| Crystal | Space group | System | Theory | Remark | Result |
|---|---|---|---|---|---|
| NbIn3 | Fmmm | - | PBEsol | - | D(E) averaged from about 0.4 eV below to about 0.4 eV above E$_{F}$ 0.304 states/eV per atom; maximum zone-centre phonon frequency ω$_{max}$ of the modelled cell 192.1 1/cm |
| SrCa3Pb6Ga2 | R3m | - | r2SCAN | doubtful | D(E) averaged from about 0.4 eV below to about 0.4 eV above E$_{F}$ 0.468 states/eV per atom |
| LaYIn2Sc4Te4 | I4mm | - | PBEsol | - | D(E) averaged from about 0.4 eV below to about 0.4 eV above E$_{F}$ 0.915 states/eV per atom; maximum zone-centre phonon frequency ω$_{max}$ of the modelled cell 263.6 1/cm |
| SnGeO$_{3}$ | R3m | - | BEEF-vdW | - | D(E) averaged from about 0.4 eV below to about 0.4 eV above E$_{F}$ 0.235 states/eV per atom |
| Mg$_{2}$InHf$_{3}$Ir$_{6}$ | Immm | - | LDA | - | D(E) averaged from about 0.4 eV below to about 0.4 eV above E$_{F}$ 0.277 states/eV per atom |
| MoW$_{3}$Ir$_{2}$Cu$_{2}$ | C222 | - | vdW-DF-C09 | - | D(E) averaged from about 0.4 eV below to about 0.4 eV above E$_{F}$ 0.920 states/eV per atom |
| Co$_{3}$NiTe$_{8}$ | R$\bar{3}$ | - | PBEsol | - | D(E) averaged from about 0.4 eV below to about 0.4 eV above E$_{F}$ 0.653 states/eV per atom; Voigt–Reuss–Hill shear modulus 62.92 GPa; VRH-averaged elastic modulus E 156.8 GPa; maximum zone-centre phonon frequency ω$_{max}$ of the modelled cell 228.2 1/cm; mixing enthalpy with respect to Pa$\bar{3}$ NiTe$_{2}$ and Pa$\bar{3}$ CoTe$_{2}$ -1.304 meV/atom; Poisson's ratio (Voigt–Reuss–Hill average) 0.246 |
| NiAu$_{3}$Al$_{8}$ | Pm$\bar{3}$m | - | optB88-vdW | doubtful | D(E) averaged from about 0.4 eV below to about 0.4 eV above E$_{F}$ 0.311 states/eV per atom |
| ZnCdCu4O6 | Pmm2 | - | LDA | - | D(E) averaged from about 0.4 eV below to about 0.4 eV above E$_{F}$ 0.326 states/eV per atom |
| C$_{2}$GeSi$_{9}$ | P3m1 | - | HSE12 | - | D(E) averaged from about 0.4 eV below to about 0.4 eV above E$_{F}$ 0.026 states/eV per atom |
| Sc$_{6}$CoNi$_{3}$Zn$_{2}$ | I4mm | ε$_{biax}$ = -0.8% in the (001) plane | TM | - | D(E) averaged from about 0.4 eV below to about 0.4 eV above E$_{F}$ 0.687 states/eV per atom |
| Pd$_{3}$Mg$_{2}$In | P$\bar{3}$m1 | - | r2SCAN | - | D(E) averaged from about 0.4 eV below to about 0.4 eV above E$_{F}$ 0.366 states/eV per atom; mixing enthalpy with respect to Pm$\bar{3}$m PdIn and Pm$\bar{3}$m PdMg -40.92 meV/atom |
| Ni$_{3}$PtSi$_{8}$ | Pm$\bar{3}$m | - | LDA (VWN) | - | D(E) averaged from about 0.4 eV below to about 0.4 eV above E$_{F}$ 0.286 states/eV per atom |
| Ti3V2WRh3Ga3 | Imm2 | - | PBEsol | - | D(E) averaged from about 0.4 eV below to about 0.4 eV above E$_{F}$ 0.640 states/eV per atom; spin polarization near the Fermi level -5.71 %; Voigt–Reuss–Hill shear modulus 80.72 GPa; VRH-averaged elastic modulus E 211.7 GPa; maximum zone-centre phonon frequency ω$_{max}$ of the modelled cell 285.0 1/cm; largest atomic spin magnetic moment 2.261 μ_B |
| HfNb$_{3}$S$_{8}$ | C2/m | - | HISS | - | D(E) averaged from about 0.4 eV below to about 0.4 eV above E$_{F}$ 0.326 states/eV per atom |
| Sc$_{2}$AgP$_{2}$O | C2/m | - | r2SCAN+D3(BJ)-ATM | - | D(E) averaged from about 0.4 eV below to about 0.4 eV above E$_{F}$ 0.086 states/eV per atom |